We ran r2SCAN+rVV10 with HSE06 band edges on rock-salt KH(100)/cubic RbH(100) and found that its VBO (film relative to the substrate) is -0.401 eV and its CBO (film relative to the substrate) is 0.204 eV.